Simulation summary

Rb5LiSOTe in P4mm by evGW0@r2SCAN => calculated E_gap 2.98 eV
orthorhombic strontium orthogermanate in Fddd by DFT (r2SCAN) => atomic volume 16.0 A^3/atom
NaLi2O9 in Imm2 by HSEsol => electronic density of states near the Fermi level (within about 0.4 eV) 0.195 states/eV per atom
Sc6YGaO12 in R-3 by DFT (r2SCAN) => lowest Γ-point phonon frequency excluding acoustic modes (imaginary reported as negative) 122.7 cm^-1
ScInN2 in Cmmm by hybrid DFT (HSE06) => calculated direct band gap 2.578 eV
monoclinic ordered PtBr2.5Cl0.5I in Cm by PET-OMAD-S+D3(BJ) (machine-learned potential) => Hill shear modulus 18.14 GPa, polycrystalline Young's modulus (Hill) 46.55 GPa, highest Gamma-point phonon wavenumber of the calculated cell 266.5 cm^-1, ΔH_mix relative to PtCl3I (C2/m) and PtBr3I (C2/m) 6.268 meV/atom, Poisson's ratio (Hill) 0.283
trigonal ZrSnSe3Te in P3m1, fixed ZrTiSe3Te cell by rVV10 => electronic density of states near the Fermi level (within about 0.2 eV) 0.390 states/eV per atom
trigonal HfZr2S2Se4 in P3m1, (0001)-plane biaxial strain: +1.5% by PBE0 => calculated E_gap 1.85 eV
cubic Ca2YAuO6 in Fm-3m by DFT (r2SCAN) (remark: doubtful) => hole conductivity effective mass (directional harmonic mean) 2.011 m0
ZrV2C in Cmcm by DFT-PBEsol => atomic volume 12.5 A^3/atom
orthorhombic Nb2CN in Pmmn by HISS => electronic density of states near the Fermi level (within about 0.2 eV) 0.337 states/eV per atom
orthorhombic ordered Sn0.5Ge0.25Si0.25 in Pmm2, under biaxial strain of +1.5% in the (001) plane, other dimensions fixed by hybrid DFT (HSE06) => E_strained − E_unstrained 5.061 meV/atom, mean in-plane stress (negative in compression) 1.883 GPa
orthorhombic Na2GeBr2Cl2 in Cmmm by DFT-PBEsol => aggregate shear-wave velocity VS 1.742 km s⁻¹, θD from the mean sound velocity 193.5 K
trigonal ordered AlP0.5As0.25Sb0.25 in P3m1 by r2SCANh => calculated direct band gap 1.353 eV
HfTaGaC in P-3m1 by PET-MAD-S 1.6 (machine-learned potential) => Hill shear modulus 105.9 GPa, polycrystalline Young's modulus (Hill) 260.3 GPa, elastic stiffness c11 276.8 GPa, elastic stiffness c12 83.33 GPa, elastic stiffness c13 106.2 GPa, elastic stiffness c33 299.3 GPa
tetragonal ScZrInGa in P4mm by OFR2 => atomic volume 19.8 A^3/atom